{"compound": "one Y atom on free-standing graphene with a divacancy whose 4 rim atoms are replaced by O", "method": "HSE06+rVV10 on r2SCAN+rVV10 geometries", "remark": "not checked against measurements; a trap on the path costs more to leave; leaving the opening costs more", "ΔE‡ for passage through the sheet, relative to the landing site [eV]": 1.02}
{"compound": "hydroxylated β-Ga2O3(010), with 5.8 terminal OH and 5.8 bridging OH per nm²", "system": "C atom (in C9H24HfN3; bonded to 3 H and N; one of 3 alike) of the adsorbed product of the step O-H* + Hf(NEtMe)4 → O-Hf(NEtMe)3* + HNEtMe, coverage 0.73 per nm²", "method": "r2SCAN ΔSCF on r2SCAN+rVV10 geometries", "remark": "its lab check passed, but had no case like this; the product may have lower forms", "binding energy E_b of the carbon 1s level with respect to the vacuum level of the surface without adsorbates (calibrated to one measured line) [eV]": 289.78}
{"compound": "wurtzite-structure AlN containing 12.5 at.% lithium and 25 at.% hafnium relative to total cations", "system": "zero external stress, random alloy modelled by one Al30Hf12Li6N48 SQS", "method": "DFT-HSE06", "remark": "the same calculation in r2SCAN+rVV10 missed its lab check", "electronic dielectric constant in the basal plane": 4.79, "high-frequency dielectric constant parallel to the c axis": 5.11}
{"compound": "elemental silicon-I", "system": "Sn_Si-Se_Si associate, charge 0, atom: Si with 3 Si at 2.32 to 2.34 Å and 1 Se at 2.53 Å, 2.5 Å from the defect", "method": "PBEsol ΔSCF on r2SCAN geometries", "remark": "such values missed their lab check; one k-point can split like atoms by about 0.3 eV; the frozen core may make Si's shifts 10 to 20% too large; less sure, as charge may have moved towards the hole", "Si 2p BE shift vs. pristine crystal [eV]": 0.03}